Compound, Space group, Case, Theory, Remark, Result
gas-phase reaction GeCl2(CO) → GeCl2 + CO, -, -, PBE0-D3(BJ), not checked against measurements; a ligand is only loosely held, "bond dissociation enthalpy at 298 K 15.0 kJ mol⁻¹; ΔS(298 K, 1 bar) for the reaction 116 J/(mol K)"
monoclinic ZrO2, P21/c, "Ti migration by the vacancy mechanism, path: the lowest for long-range travel along one line, on Zr's site, paired with a vacancy of Zr, charge -4", r²SCAN, not checked against measurements, migration energy 2.30 eV